indium gallium zinc oxide (R3m, rhombohedral), substitutional Mg impurity at the Zn site, ordered model, neutral, 1e20 defects/cm³
functional: HSE06 (partly with r²SCAN force constants) + T-matrix and Boltzmann transport
remark: the same calculation in r2SCAN missed its lab check; the real, disordered material conducts heat much less well
mean phonon-defect scattering rate τ⁻¹ at a frequency of 1 THz: 0.041 ns⁻¹
mean phonon-defect scattering rate τ⁻¹ at a frequency of 1.5 THz: 0.26 ns⁻¹
mean phonon-defect scattering rate τ⁻¹ at a frequency of 2 THz: 0.76 ns⁻¹

a-In-Ga-O (cation ratio In:Ga = 1:2), O atom (bonded to 1 In and 2 Ga; 3.22 Å from the defect) at an O vacancy holding one H (charge -1; as H on metal; the missing O was bonded to 3 Ga; nearest metals Ga at 1.6 Å, In at 2.2 Å, Ga at 2.3 Å, Ga at 2.9 Å and Ga at 3.4 Å)
functional: r2SCAN meta-GGA
remark: such values missed their lab check; a learned potential made the glass; metals trap two of the electrons, and in HSE06 such forms are almost never as stable as charge +1
¹⁷O quadrupole coupling C_Q (eQV_zz/h): 4.18 MHz
EFG asymmetry parameter η: 0.08

amorphous phase of In-Ga-Zn-O with 1:3:2 cation stoichiometry, O atom (bonded to 2 Ga and 1 Zn; 3.10 Å from the defect) at interstitial H (charge -1; as a hydroxyl; nearest metals Zn at 2.6 Å, Zn at 2.7 Å, Ga at 2.7 Å, In at 2.8 Å and Ga at 2.9 Å)
functional: r2SCAN meta-GGA
remark: not checked against measurements; a learned potential made the glass; metals trap two of the electrons, and in HSE06 such forms are almost never as stable as charge +1; without the cell's charged background, about 0.2 eV higher per unit of positive charge; with the core hole its sign may differ
O 1s XPS binding energy shift (initial-state approximation) referenced to the mean of all O sites in the defect-free film: 0.02 eV
initial-state O 1s core-level binding energy shift relative to the same atom in the defect-free structure: -0.06 eV

ruthenium metal (P63/mmc, hexagonal), ordered alloy with Cr substituting for 1 of 16 Ru atoms, neutral Ru15Cr cell of symmetry P-6m2, in tension along [0001], other stresses relaxed
functional: r2SCAN meta-GGA
magnetic moment per 16-atom cell at 0% tensile strain: 0.44 μ_B
magnetic moment per 16-atom cell at 1% tensile strain: 0.42 μ_B
magnetic moment per 16-atom cell at 2.5% tensile strain: 0.39 μ_B
magnetic moment per 16-atom cell at 5% tensile strain: 0.35 μ_B
magnetic moment per 16-atom cell at 7.5% tensile strain: 0.37 μ_B
magnetic moment per 16-atom cell at 10% tensile strain: 0.37 μ_B

reaction Si2H6* → 2 SiH3* on Si-terminated tetragonal MoSi2(112) precovered with 4.8 Cl per nm², 1.24 nm² cell
functional: harmonic transition-state theory on RPBE//rev-vdW-DF2
remark: the surface itself rearranges; the layer rearranges into a higher form than its reference, and a lower one may exist; DFT didn't follow the whole path; further bonds break past the saddle
base-10 logarithm of the per-site reverse rate constant in s⁻¹ at 300 °C and unit coverages: 0.0
log₁₀ of the reaction probability per gas-surface collision at 300 °C, without blocking by the layer: -22.3

alpha-quartz silicon dioxide (P3221, trigonal), substitutional N impurity at the O site adjacent to a substitutional S impurity at the O site, in its lowest form at each charge
functional: DD-r²SCAN
remark: the supercell may bias an open shell's anisotropy; not checked against measurements
dE_f/dε for biaxial strain in the (001) plane, tension positive, q = 0: -106 meV/%
strain sensitivity of the defect formation energy under [100] uniaxial tensile stress, signed minimum over orientations (q = 0): -63 meV/%
maximum ∂E_form/∂ε over orientations, uniaxial tension along [100] with lateral relaxation, charge state 0: -36 meV/%

HCl-loaded (6.1 per nm²) GaN(10-10) with one NH2 bound to each top Ga and one H bound to each top N, removal of one surface atom as NH3(g), 0.99 nm² cell
functional: r²SCAN+rVV10
remark: not checked against measurements; an upper bound
ΔE_removal at the most favorable site found, with any ligands drawn from the surface: 0.71 eV

an O vacancy with added N near the interface of amorphous HfO2 on amorphous SiO2, 2.7 Å into the amorphous HfO2 from interface 1
functional: HSE06 hybrid DFT
remark: one site in one model
net spin moment of the cell at charge +3: 0.00 μ_B
d_min of the N atom (bond to O, q = +3): 1.416 Å
IAO charge on the nitrogen atom (q = +3): -0.20 e

platinum dialuminide (Fm-3m, cubic), fluorite-type structure, in compression along [100], other stresses relaxed
functional: r2SCAN meta-GGA
minimum Christoffel stiffness over all directions and polarizations (8% strain in compression): 18.1 GPa
minimum Christoffel stiffness over all directions and polarizations (10% strain in compression): 0.8 GPa

clean h-La2O3(0001) surface, surface O atom (bonded to O and 3 La; 1.4 Å below the adsorbate-free surface's top heavy atom) beside reacted F2 (split into 2 × F (on La)), coverage 0.83 per nm²
functional: r²SCAN ΔSCF on r²SCAN+rVV10 geometries
remark: its lab check passed, but had no case like this; other products may be lower; a little less sure, as it converged slowly
BE(O 1s) relative to E_vac of the surface prior to adsorption (single-line experimental calibration): 536.18 eV

first transition state in the aqueous cleavage of the Zn-O bond of Zn(OH)(H2O)2-OZn(OH)(H2O)2 (a cluster model of an oxide of In, Ga, Zn or Sn, such as IGZO or ITO) by HF with H3O⁺, 3 further explicit waters, etchant at 1 mol/L, its parts already together, a path on which the metal first binds the new group; at this point: Zn-F forms
functional: ωB97M-V/SMD//B3LYP-D4
Zn–O(leaving group) Wiberg bond index: 0.18

V_O + H near the interface of amorphous Al2O3 on beta-Ga2O3(-201), 1.4 Å into the amorphous Al2O3 from interface 1
functional: r2SCAN meta-GGA
remark: one site in one model; a lower structure may be missing; the passivant doesn't stay bonded at the defect; its depth differs with its charge; not checked against measurements
passivation reaction energy (negative if exothermic) exchanging atoms with H2 molecules (Fermi level at mid-gap of β-Ga2O3): -1.39 eV